Simulation summary

Task: estimate the MACE-MPA-0 (machine-learned potential) result for orthorhombic Ba$_{2}$SrTi$_{3}$O$_{9}$ (barium strontium titanium oxide) in Amm2, No. 38 (uniaxial strain ∥ [100]: -1.5%).
Answer: ΔE vs. the undeformed cell 1.760 meV per atom and uniaxial stress (+ tensile, − compressive) -2.824 GPa